We ran GGA-PBEsol on C40 VSi2 (space group P6222) and found that its electronic density of states near the Fermi level (within about 0.2 eV) is 0.581 states/eV per atom.

We ran rev-vdW-DF2 on WSbBr (space group P-6m2) and found that its electronic density of states near the Fermi level (within about 0.2 eV) is 0.782 states/eV per atom.

We ran MS2 on platinum and found that its electronic density of states near the Fermi level (within about 0.2 eV) is 1.700 states/eV per atom and its mean Fermi speed is 4.485 10⁵ m/s.

We ran MS2 on IrPt3Si4 (space group Pm) and found that its electronic density of states near the Fermi level (within about 0.2 eV) is 0.224 states/eV per atom.

We ran GGA-PBE on CsCl-type cobalt monosilicide (+1.2% biaxial strain in the (111) plane) and found that its electronic density of states near the Fermi level (within about 0.2 eV) is 0.824 states/eV per atom, its mean Fermi speed is 2.500 10⁵ m/s, its spin polarisation near the Fermi level is -58.13 %, its largest atomic spin magnetic moment is 0.617 μ_B, its strain-induced change in total energy is 2.604 meV per atom and its mean in-plane stress (negative in compression) is 3.318 GPa.

When cubic NbZrLaKO6 (space group F-43m) (at 2.5 GPa) is calculated with r2SCAN+rVV10, the electronic density of states near the Fermi level (within about 0.2 eV) is 0.241 states/eV per atom.

When rhombohedral ordered Hf0.5Zr0.5C (space group R-3m) (+2.4% biaxial strain in the (11-20) plane, other dimensions held) is calculated with GGA-PBEsol, the electronic density of states near the Fermi level (within about 0.2 eV) is 0.153 states/eV per atom, the mean Fermi speed is 5.908 10⁵ m/s, the strain-induced change in total energy is 25.56 meV per atom and the mean in-plane stress (negative in compression) is 13.09 GPa.

When orthorhombic PtMg3Se2Te2 (space group Pmmm) is calculated with r²SCAN, the electronic density of states near the Fermi level (within about 0.2 eV) is 0.320 states/eV per atom.

We ran GGA-PBEsol on rhombohedral RuBiO3 (space group R3c) (-1.5% biaxial strain in the (0001) plane) and found that its electronic density of states near the Fermi level (within about 0.2 eV) is 0.633 states/eV per atom, its strain-induced change in total energy is 6.541 meV per atom and its mean in-plane stress (negative in compression) is -5.755 GPa.

We ran GGA-PBEsol on monoclinic CrZr2HfN4 (space group C2/m) (on the lattice of HfZr2TiN4) and found that its electronic density of states near the Fermi level (within about 0.2 eV) is 0.369 states/eV per atom, its spin polarisation near the Fermi level is -28.38 % and its largest atomic spin magnetic moment is 1.464 μ_B.

We ran DFT-LDA on trigonal Ge2Au2Te5 (space group P-3m1) (on the lattice of Ge2Ga2Te5) (remark: doubtful) and found that its electronic density of states near the Fermi level (within about 0.2 eV) is 0.500 states/eV per atom.

When orthorhombic Bi2In2Pd3Co3 (space group Pmm2) is calculated with GGA-PBEsol, the electronic density of states near the Fermi level (within about 0.2 eV) is 0.752 states/eV per atom, the spin polarisation near the Fermi level is -26.93 % and the largest atomic spin magnetic moment is 1.325 μ_B.